According to PBEsol, FePtPdNi in Pmmm (at 16 GPa) has a total magnetic moment per atom of 1.14 μB per atom.
According to PET-OMat-S (machine-learned potential), Cd₃ZnSe₄ in R3̄m, #166 (remark: without LO-TO splitting) has a top zone-centre optical mode of 159 cm⁻¹.
At the LDA level, Ta5MoC3N3 in P3m1 shows a volume per atom of 10.4 Å3/atom.
According to HSE06@PBE, ZnCdSn₂O₆ in R3, #146 (+3.6% uniaxial strain along [0001]) has a calculated E_g of 2.63 eV.
At the LDA level, MgLa2Ge2 in P4/mbm (-1% uniaxial strain along [110]) shows a D(E) averaged from about 0.2 eV below to about 0.2 eV above E_F of 0.391 states/eV per atom.
According to rSCAN, Ti₂SSe₃ in P3m1, #156 (remark: doubtful) has a D(E) averaged from about 0.2 eV below to about 0.2 eV above E_F of 0.182 states/eV per atom.
At the PET-MAD-S 1.6 (machine-learned potential) level, NaCuAs in P63/mmc shows a Voigt–Reuss–Hill shear modulus of 17.25 GPa, a VRH-averaged elastic modulus E of 45.97 GPa, an elastic modulus C11 of 114.7 GPa, an elastic modulus C12 of 84.84 GPa, an elastic modulus C13 of 13.10 GPa and an elastic modulus C33 of 44.51 GPa.
According to LDA, CuZn₃O₄ in P3m1, #156 (remark: doubtful: it includes the strain energy of another functional's geometry) has a heat of formation of -1.40 eV/atom.